- HfTe (P$\bar{6}$m2): r2SCAN net moment 0.00 μB/atom
- Mg$_8$V$_5$O$_{16}$ (P1): r²SCAN+U (remark: the magnetic order is undecided) net moment 0.00 μB/atom
- Pd2S3 (Pmmn): r²SCAN+rVV10 net moment 0.00 μB/atom
- BeSO$_4$ (I$\bar{4}$): r2SCAN net moment 0.00 μB/atom
- MgGeAsP (I212121): r²SCAN+rVV10 net moment 0.00 μB/atom
- Sr$_4$RuNbO$_8$ (Cmmm): r2SCAN net moment 0.00 μB/atom
- NaYZn$_2$F$_8$ (I422): r2SCAN net moment 0.00 μB/atom
- SiBr$_2$Cl$_2$ (C2/c): rev-vdW-DF2 net moment 0.00 μB/atom
- Tl$_3$S$_2$ (Pm): r²SCAN+rVV10 net moment 0.00 μB/atom
- Ba2CuTeO6 (No. 139): r²SCANh net moment 0.00 μB/atom
- SrAl2Se4 (Fddd): r2SCAN net moment 0.00 μB/atom
- HfCo2Si2 (I4/mmm): r2SCAN net moment 0.00 μB/atom
- Ca$_2$Ni$_5$Cu$_{12}$ (R$\bar{3}$m): r2SCAN net moment 0.04 μB/atom
- InSiS3 (P-31m): r2SCAN net moment 0.00 μB/atom
- SrIr$_2$Ge$_2$ (I4/mmm): r2SCAN net moment 0.00 μB/atom
- zircon-type CaCrO$_4$: r2SCAN net moment 0.00 μB/atom
- B (Pnnm): r2SCAN net moment 0.00 μB/atom
- Sc$_3$Co$_2$Ga$_9$ (Immm): r2SCAN net moment 0.00 μB/atom
- BaMg2O3 (C2/m): r2SCAN net moment 0.00 μB/atom
- GdY$_3$V$_4$O$_{16}$ (C222): r2SCAN (remark: the magnetic order is undecided) net moment 0.29 μB/atom
- TlScS$_2$ (P6$_3$/mmc): r2SCAN net moment 0.00 μB/atom
- C14 TiZn2 (P63/mmc): revTPSS net moment 0.38 μB/atom
- Ni6GaSi (P4/mmm): r2SCAN net moment 0.16 μB/atom
- SrCeH$_4$ (P4/mmm): r2SCAN (remark: the magnetic order is undecided) net moment 0.24 μB/atom
- BaNd$_2$Mn$_2$O$_7$ (I4/mmm): r2SCAN (remark: 4f moments left out; the magnetic order is undecided) net moment 0.67 μB/atom
- Mn3GaN (Pm-3m): r2SCAN net moment 0.69 μB/atom
- Ti3AlC (Pm-3m): r2SCAN net moment 0.00 μB/atom
- In$_2$TiO$_5$ (Pnma): r2SCAN net moment 0.00 μB/atom
- YIn2Pb (P4/mmm): revTPSS net moment 0.00 μB/atom
- PdCu$_4$ (P4$_2$/m): r2SCAN net moment 0.00 μB/atom
- monoclinic NbTe$_2$ (C2/m): rev-vdW-DF2 net moment 0.00 μB/atom
- CsCeS2 (R-3m): r²SCAN+rVV10 (remark: the magnetic order is undecided) net moment 0.25 μB/atom